## YTeO3(NO3) [Cmce]
r2SCAN+rVV10 results
B0: 40 GPa

## TiP2S6 [Fdd2]
r2SCAN+rVV10 results
B0: 16 GPa

## Al5MoRu6 [Immm, #71]
DFT-r2SCAN results
B0: 236 GPa

## Sr(HSeO3)2 [P-1]
r2SCAN+rVV10 results
B0: 33 GPa

## Pb2AuI7 [P-1]
r2SCAN+rVV10 results
B0: 18 GPa

## Al4Tb [Imma, #74]
DFT-r2SCAN results
B0: 83 GPa

## Fe13O15 [P-1]
r2SCAN+U results
B0: 154 GPa

## Ga3MgRh4Y2 [P-4m2, #115]
DFT-r2SCAN results
B0: 123 GPa

## Cu2S [R-3m, #166]
DFT-r2SCAN results
B0: 24 GPa

## BiCoF6 [P-1, #2]
r2SCAN+U results
B0: 19 GPa

## EuGeLi2S4 [I-42m, #121]
DFT-r2SCAN results
B0: 45 GPa

## CaInPt2Sn [P21/m, #11]
DFT-r2SCAN results
B0: 99 GPa